MgP$_{2}$SnS$_{6}$, 2D sheet | r2SCAN | length of lattice vector a 6.360 Å | average nearest-neighbour interatomic distance 2.181 Å | distance between the outermost atomic planes 3.352 Å | shortest S nearest-neighbour distance 2.030 Å | longest S–neighbour distance in the first coordination sphere 2.030 Å
monoclinic indium aluminum antimonide (In$_{3}$Al$_{5}$Sb$_{8}$) (Cm) | PBEsol | length of lattice vector a 29.11 Å | b 4.458 Å | lattice parameter c 7.686 Å | density 4.858 g cm⁻³ | average nearest-neighbour interatomic distance 2.689 Å | conventional unit-cell parameter β 94.94 degrees
rutile-type CaBr$_{2}$ (P4$_{2}$/mnm) | PBEsol | length of lattice vector a 6.740 Å | lattice parameter c 4.329 Å | density 3.375 g cm⁻³ | average nearest-neighbour interatomic distance 2.869 Å | shortest Ca nearest-neighbour distance 2.869 Å | longest Ca–neighbour distance in the first coordination sphere 2.882 Å [observed: CaBr2 (orthorhombic, Pnnm): density = 3.353 g/cm³ (298 K)]
tetragonal barium molybdenum tungsten oxide (Ba$_{2}$MoWO$_{8}$) (I$\bar{4}$) | PBE | length of lattice vector a 5.668 Å | lattice parameter c 12.87 Å | density 5.482 g cm⁻³ | average nearest-neighbour interatomic distance 1.953 Å